First-principles data

crystal & system & functional & remark & classical electron capture barrier at charge +2 from the configuration coordinate diagram [eV] \\
\hline
monoclinic HfO2 & point defect O_i, total spin moment of 0 μB in the +2 charge state and 1 μB in the +1 charge state & DFT-r2SCAN & one charge would lose its carrier to a band; from an extrapolated curve; such barriers missed their lab check, and real ones can be far lower & 0.16 \\